First-principles data

When the reaction AlCl3(py)* + pyridine(g) → AlCl3(py)2* (py = pyridine) at a top Al atom (originally bonded to 3 O) on clean (0001)-oriented α-Al2O3 slab (cell area 1.37 nm²) is calculated with rev-vdW-DF2//r²SCAN+rVV10 (remark: not checked against measurements; a state may be metastable; crowded by its periodic images), the reaction energy of the ligand's uptake is -0.85 eV.

We ran PBEsol ΔSCF on r²SCAN+rVV10 geometries on a C atom (bonded to O and 2 C, and to Co of the surface; one of 2 alike) of intact adsorbed acetylacetone (enol) on uncovered (0001) face of cobalt (adsorbed at an areal density of 1.19/nm²) (remark: not checked against measurements) and found that its core-level C 1s binding-energy shift (relative to C bonded to O and 2 C in gaseous Hacac, 1.31, 1.38 and 1.49 Å from its heavy neighbours, after adding the adsorbate-free surface's work function) is -2.21 eV.

We ran r²SCAN-D4/SMD//B3LYP-D4 on the cleavage of the Si–Si bond in the Si cluster model Si(SiH3)(OH)2-SiH3 by H3PO4 in water (explicit solvation by 3 further H2O, 1 mol dm⁻³ etchant, associative mechanism as an alternative to the lowest route found) (remark: this method missed its lab check) and found that its effective activation Gibbs energy at 25 °C (maximum rise above the lowest preceding minimum, reactants included) is 90.1 kJ mol⁻¹.

When the reaction O-H* + Hf(NEt2)4 → O-Hf(NEt2)3* + HNEt2 (first ligand exchange) on hydroxylated m-HfO2(-111) (2.3 terminal OH nm⁻², 2.3 bridging OH nm⁻²) (surface supercell of 1.31 nm²) is calculated with r²SCAN+rVV10 (remark: this method missed its lab check on barriers; crowded by its periodic images), the activation barrier relative to the adsorbed state is 0.02 eV, the apparent activation energy (TS relative to the separated reactants) is -2.05 eV and the activation energy of the reverse reaction starting from the adsorbed products is 0.22 eV.